Computed values

Compound, Case, Functional, Weight of Re-centered 6s orbitals in the relaxed anion's excess-electron orbital [%], Weight of Re-centered 5d orbitals in the relaxed anion's excess-electron orbital [%], RMS radius of the excess-electron orbital in the relaxed anion [Å]
gaseous ReCl2, name: rhenium dichloride, ωB97M-V//ωB97X-D3(BJ), 56, 42, 1.8